DFT results

Crystal	Symmetry	System	Functional	Remark	Result
La2Pd4InGe3	P-4m2	neutral Pd vacancy (site 2 of 3), 30-atom cell	r²SCAN	-	density of states within about 0.4 eV of the Fermi energy 0.559 states/eV per atom
tetragonal Au6Ag	#123	-	r²SCAN	-	density of states within about 0.4 eV of the Fermi energy 0.234 states/eV per atom
trigonal BaTiP2O8	#147	-	mBJ	doubtful	electron effective mass m* 4.63 m_e
monoclinic ordered Y2HfAs0.5P2.5	#12	-	PET-OMat-S (machine-learned potential)	-	K0 98 GPa
monoclinic Pt5PdCu6	#10	-	EAM (force field)	-	K0 188 GPa
rhombohedral BaPbI	#166	-	SevenNet-l3i5+D3(BJ) (machine-learned potential)	-	formation enthalpy -1.2 eV/atom
tetragonal Ta3W	#123	neutral tantalum vacancy (next to 4 Ta and 4 W), 32-atom cell, W-rich growth conditions	MS1	doubtful: it includes the strain energy of another functional's geometry	energy of formation 4.0 eV
monoclinic CsMgInAs2	#12	-	AM05	-	calculated largest eigenvalue gap in the neighborhood of the Fermi level 0.767 eV; calculated gap between the highest occupied and lowest unoccupied levels 0.767 eV
tetragonal Y2GaSi2	#127	neutral gallium vacancy, 30-atom supercell, elemental reference states	SevenNet-l3i5 (machine-learned potential)	-	energy of formation 1.5 eV
InGa2AlAs4	I-42m	Ge substituting for Ga, 1 in 10	PBEsol	-	substitutional energy 1.2 eV
(010) monoclinic BaCaFeN2 surface	#12	film thickness 4.9 Å	r²SCAN	not the ground state	surface energy 0.6 J/m²
MgRuAs	P-62m	(10-10) surface, 17.3 Å film	r²SCAN	-	calculated band gap Eg 0.0 eV